Computed values

YSb(100)/TiN(100) interface, coincidence cell 2
functional: r²SCAN+rVV10
work of separation: 0.879 J/m²
shortest interfacial contact distance: 2.60 Å
contact potential across the interface: 1.24 eV

MgBr2 on In2Se3-tet
functional: r²SCAN+rVV10 with HSE06 band edges
remark: this method failed a lab check: barrier for holes
valence band discontinuity ΔEv (positive if higher in In2Se3-tet): 2.54 eV

TaB2 on AlP(110)
functional: r2SCAN
interfacial energy: 1.37 J/m²

TiCrC2 (P63/mmc), (10-10) surface
functional: r2SCAN
specific surface energy: 2.08 J/m²

Sm(0001)/YPt3(111) interface
functional: r²SCAN+rVV10
work of separation: 3.49 J/m²
shortest interfacial contact distance: 2.67 Å
contact potential across the interface: -1.12 eV

R-3m Pt3Te4(0001) on Fm-3m MgO(100)
functional: r²SCAN+rVV10
remark: this method failed a lab check: work of separation
work of separation: 0.383 J/m²

Ba2MgWO6(100)/Ge(100) interface
functional: r²SCAN+rVV10
work of separation: 1.33 J/m²
shortest interfacial contact distance: 1.85 Å
interface dipole: -3.08 eV

Na(110)/Zn2V2O7(111) interface
functional: r²SCAN+rVV10
remark: this method failed a lab check: work of separation
work of separation: 1.57 J/m²